Computed values

compound & case & method & remark & ¹⁷O quadrupole coupling constant (C_Q) [MHz] \\
\hline
a-InGaZnO4 obtained at a quenching rate of 270 K ps⁻¹ & O atom (bonded to 2 In, 1 Ga and 1 Zn; to 2 In and 1 Ga without the defect; 3.47 Å from the defect) at interstitial H (charge -1; as a hydroxyl; nearest metals Zn at 2.4 Å, Ga at 2.4 Å, Ga at 2.8 Å, Ga at 3.4 Å and Ga at 3.6 Å) & LAK on r2SCAN geometries & such values missed their lab check; a learned potential made the glass; metals trap two of the electrons, and in HSE06 such forms are almost never as stable as charge +1; includes a lasting rearrangement of the glass & 3.93 \\